## La4Ni3O8 [I4/mmm]
r2SCAN+U results
Λ50 (r2SCAN+U phonon BTE, 300 K): 15.3 nm
four-phonon contribution to the total scattering rate of heat-carrying phonons at 300 K (BTE, r2SCAN+U): 8.7 %
proportion of r2SCAN+U κ_lat remaining with grain-boundary scattering in 50 nm grains at 300 K: 68.3 %

## Zn2VO4 [Imma]
r2SCAN+U results
Λ50 (r2SCAN+U phonon BTE, 300 K): 52.4 nm
four-phonon contribution to the total scattering rate of heat-carrying phonons at 300 K (BTE, r2SCAN+U): 8.3 %

## TiV2O4 [Fd-3m]
r2SCAN+U results
Λ50 (r2SCAN+U phonon BTE, 300 K): 89.9 nm
four-phonon contribution to the total scattering rate of heat-carrying phonons at 300 K (BTE, r2SCAN+U): 6.9 %
gain in phonon thermal conductivity at 300 K with a single isotope per element (r2SCAN with a Hubbard U): 0.52 %

## Hf2MoO6 [P-1]
r2SCAN+U results
Λ50 (r2SCAN+U phonon BTE, 300 K): 73.7 nm
four-phonon contribution to the total scattering rate of heat-carrying phonons at 300 K (BTE, r2SCAN+U): 2.4 %

## NiAsO3 [P1]
r2SCAN+U results
Λ50 (r2SCAN+U phonon BTE, 300 K): 41.1 nm
four-phonon contribution to the total scattering rate of heat-carrying phonons at 300 K (BTE, r2SCAN+U): 5.0 %

## CdNi2TeO6 [R3]
r2SCAN+U results
Λ50 (r2SCAN+U phonon BTE, 300 K): 60.8 nm
four-phonon contribution to the total scattering rate of heat-carrying phonons at 300 K (BTE, r2SCAN+U): 4.8 %

## rhombohedral BiFeO3
r2SCAN+U results
Λ50 (r2SCAN+U phonon BTE, 300 K): 52.5 nm
four-phonon contribution to the total scattering rate of heat-carrying phonons at 300 K (BTE, r2SCAN+U): 14.3 %

## 3R-AgFeO2
r2SCAN+U results
Λ50 (r2SCAN+U phonon BTE, 300 K): 49.1 nm
four-phonon contribution to the total scattering rate of heat-carrying phonons at 300 K (BTE, r2SCAN+U): 17.1 %